Computed values

Crystal; Symmetry; Method; E_form [eV per atom]
PdMnO3; Pmma; PBE+U; -1.35
monoclinic AlB2N3; Cm, #8; MACE-MPA-0 (machine-learned potential); -1.06